First-principles data

Within r2SCAN+rVV10//rev-vdW-DF2, the reaction CH3* → CH2* + H* on Si-terminated MnP-type RhSi(011) (axes b < a < c) (remark: not checked against measurements) is found to have a ΔE<sub>rxn</sub> (species adsorbed separately) of 0.81 eV.
Within RPBE + transition-state theory with a kT/h prefactor, a regular In-O bond near the interface of amorphous Al2O3 on amorphous InGaZnO4 (2.0 Å into the amorphous InGaZnO4 from interface 1, total charge 0, reaction: among the atoms of In-O + HF, a step that breaks In-O, In-O, In-O, In-O, Zn-O, O-Al and O-H and forms In-O, In-O, In-F, In-O, O-Al, O-Al and O-H) (remark: one path at one site in one model; a more direct path may be much lower; not checked against measurements) is found to have a log10 k<sub>f</sub> (k<sub>f</sub> in s⁻¹, ZPE-corrected) at 125 °C of 4.8, a log10 k<sub>f</sub> (k<sub>f</sub> in s⁻¹, ZPE-corrected) at 400 °C of 8.3, a log10 of the ZPE-corrected reverse rate constant in s⁻¹ at 125 °C of 1.1 and a log10 of the ZPE-corrected reverse rate constant in s⁻¹ at 400 °C of 6.1.
Within RPBE//rev-vdW-DF2, the reaction CHCHCHCHCH* + O* → CHCHCHCCH* + OH* on the Cu(111) surface (remark: not checked against measurements) is found to have a ΔE<sub>rxn</sub> (species adsorbed separately) of -0.25 eV.
Within PBE0-D3(BJ)//ωB97X-D3(BJ), the gas-phase ligand exchange MoO2(acac)2 + Si2H6 → MoH(O)2(acac) + CH3C(O)CHC(CH3)OSiH2SiH3 (acac: acetylacetonate) (remark: not checked against measurements) is found to have a 298 K reaction enthalpy of 82.2 kJ/mol.
Within r2SCAN meta-GGA, a substitutional H on an O site in amorphous indium gallium oxide (In/Ga = 1/5) (charge +1, with H bonded to Ga at 1.69 Å, In at 1.98 Å, and 2.54 Å from the nearest O) (remark: a learned potential made the glass; this method's wavenumbers just missed their lab check) is found to have a highest hydrogen mode frequency, harmonic of 1601 cm^-1 and a Q<sub>B</sub>(H) of -0.47 e.
PtSi (MnP-type) (001) plane, Si-terminated, no roughness or adsorbates (cut with its top layer 0.98 Å above the next (Si) layer, primitive surface cell) was studied in PBEsol + Boltzmann transport (remark: the same calculation in r2SCAN missed its lab check on pure metals), where its diffusivity of surface scattering, 1 - p (0 if perfectly specular) equals 0.210, its dρ/d(1/t) per surface in the thick-film limit, averaged over transport directions equals 5.33 μΩ cm nm, its (ρ<sub>film</sub> − ρ<sub>0</sub>)·t/2 for a thick film with two identical surfaces, j ∥ [010] equals 8.47 μΩ cm nm, its (ρ<sub>film</sub> − ρ<sub>0</sub>)·t/2 for a thick film with two identical surfaces, j ∥ [100] equals 2.24 μΩ cm nm, its pre-relaxation diffuseness 1 - p of electron scattering (0 if perfectly specular) equals 0.159 and its resistivity increase due to surface scattering times film thickness, per surface, for thick films with specularity set to zero equals 25.35 μΩ cm nm.
a-InGaZnO (In:Ga:Zn = 10:1:1) with one O atom replaced by N (at an O site originally bonded to In at 2.01 Å, In at 2.12 Å, In at 2.14 Å) was studied in HSE06 hybrid DFT (remark: a learned potential made the glass; not checked against measurements, and a related check on crystals missed; the RPA puts such levels lower in energy; one site in one model), where its (−1/+1) thermodynamic transition level below the conduction band edge equals 0.41 eV.
Within HSE06-D3(BJ)//r2SCAN+rVV10, the reaction RuCp2 → Ru(C5H5)* + C5H5* (RuCp2 = bis(cyclopentadienyl)ruthenium) on OH-terminated amorphous Al<sub>2</sub>O<sub>3</sub> (7.2 OH nm⁻²) (1.11 nm² cell) (remark: r2SCAN+rVV10 missed its lab check on barriers; a higher saddle may lie on the way; one patch of a glass that a learned potential made; the saddle covers only part of the step; the saddle may be that of another motion; the slab has a lower form) is found to have a surface reaction barrier starting from the adsorbed state of 3.50 eV and an apparent activation energy relative to the separated reactants of 2.51 eV.